Simulation summary

Formula & Space group & System & Theory & Remark & Core-level Cl 2p binding-energy shift (relative to Cl on O's site at charge +1) [eV] & Initial-state part of the Cl 2p shift (relative to Cl on O's site at charge +1) [eV] & Final-state (screening) part of the Cl 2p shift (relative to Cl on O's site at charge +1) [eV] \\
\hline
beta-gallia & C2/m, no. 12 & Cl_O–Li_Ga, charge -1, on the Ga site with 4 O at 1.84 to 1.87 Å and the O site with 3 Ga at 1.84 to 1.94 Å, atom: Cl with 1 Li at 2.28 Å, 2 Ga at 2.32 Å and 5 O at 2.90 to 2.95 Å, part of the defect & r²SCAN ΔSCF & such values missed their lab check, which had only other elements & -1.37 & -1.44 & 0.07 \\